Task: estimate the PBE result for trigonal GeSi2C2Sn (P3m1, No. 156) (remark: doubtful: it includes the strain energy of another functional's geometry).
Answer: formation energy from the elements 0.1 eV per atom

Q: What does PBEsol give for tetragonal TiSiO4 (P-421m, No. 113)?
A: The formation energy from the elements is -2.9 eV per atom.

Q: What does PET-MAD-S 1.6 (machine-learned potential) give for trigonal Ti3Ta3Al2C4 (P-3m1, No. 164)?
A: The formation energy from the elements is -0.8 eV per atom.

Q: What does PBEsol give for orthorhombic CsNaCl2 (Cmcm, No. 63)?
A: The formation energy from the elements is -1.9 eV per atom.

Q: What does PBE give for monoclinic CsCrBr3 (C2/m, No. 12) (remark: doubtful: it includes the strain energy of another functional's geometry)?
A: The formation energy from the elements is -1.2 eV per atom.

Task: estimate the SevenNet-l3i5 (machine-learned potential) result for CaZnO2 (P3m1).
Answer: formation energy from the elements -2.1 eV per atom

Q: What does PET-OMAD-S (machine-learned potential) give for monoclinic CsRbLi4I6 (C2/m, No. 12)?
A: The formation energy from the elements is -1.4 eV per atom.

Q: What does LDA give for monoclinic V2TaAsS6 (Cm, No. 8) (remark: doubtful: it includes the strain energy of another functional's geometry)?
A: The formation energy from the elements is -0.9 eV per atom.